NaLi<sub>3</sub>H<sub>8</sub>N<sub>4</sub> (C2); GGA-PBEsol; atomic volume: 8.8 Å³ per atom
MgZnO<sub>2</sub> (P3m1), +2.4% biaxial strain in the (0001) plane, other dimensions held; PBE+D3(BJ); ΔE vs. the undeformed cell: 12.08 meV per atom; avg. in-plane stress (+ = tension): 6.618 GPa
Ge<sub>3</sub>Si<sub>3</sub>N<sub>8</sub> (C2), +1% uniaxial strain along [100]; GGA-PBE; lattice constant a: 9.525 angstrom; length of lattice vector b: 6.649 angstrom; unit-cell edge length c: 6.655 angstrom; crystallographic density D<sub>x</sub>: 4.591 g/cc; mean NN distance: 1.775 angstrom; d<sub>min</sub>(Ge–first shell): 1.848 angstrom
PbSiO<sub>3</sub> (R32); HSE06 hybrid DFT; theoretical electronic band gap: 1.70 eV